Computed values

With GGA-PBEsol, we obtain for Ta2Ti2CN3 (space group P3m1) a lowest ω_opt(Γ) (< 0 if imaginary) of 98.62 cm^-1.

Calculations on trigonal ZrTiGeS6 (space group P3m1) with HSE06+D3(BJ) yield a lowest ω_opt(Γ) (< 0 if imaginary) of 34.04 cm^-1.

Calculations on tetragonal Sr2OPo (space group P4/nmm) (applied [001]–[110] shear of +4.5%) with GGA-PBEsol yield a lowest ω_opt(Γ) (< 0 if imaginary) of 38.80 cm^-1, a mean electronic dielectric constant ε∞ of 6.093 and a mean long-wavelength refractive index of 2.468.

Calculations on orthorhombic WRuCoNi (space group Pmmm) ((001) biaxial strain, ε = +1%) with GGA-PBEsol yield a lowest ω_opt(Γ) (< 0 if imaginary) of 117.8 cm^-1.

Calculations on TiZrC2 (space group R-3m) with r²SCAN yield a lowest ω_opt(Γ) (< 0 if imaginary) of 211.9 cm^-1, a ρab (phonon-limited, 300 K) of 17.24 micro-ohm cm, a phonon resistivity ρph parallel to c at room temperature of 15.13 micro-ohm cm, an EPC constant λ of 0.225 and a 300 K electron mean free path of 18.38 nm.

Calculations on YPdAgGe2 (space group I-4m2) with r²SCAN yield a lowest ω_opt(Γ) (< 0 if imaginary) of 82.17 cm^-1.

Calculations on tetragonal Ba2AgAsO6 (space group I4/m) with r²SCAN yield a lowest ω_opt(Γ) (< 0 if imaginary) of 105.9 cm^-1.

With r²SCAN, we obtain for orthorhombic Ca8N2Sb2TeSe (space group Amm2) a lowest ω_opt(Γ) (< 0 if imaginary) of 52.34 cm^-1.